OH-terminated amorphous SiO$_{2}$ (4.1 OH nm⁻²), adsorbed product of the step O-H* + SiH2(NHtBu)2 → O-SiH2(NHtBu)* + tBuNH2, coverage 0.69 per nm²; r2SCAN on r2SCAN+rVV10 geometries (remark: one small patch, and a learned potential made the glass; the surface is metastable, as it has a lower form; the product may have lower forms); change in the vacuum energy level from the adsorbate-free to the adsorbate-covered surface: -0.05 eV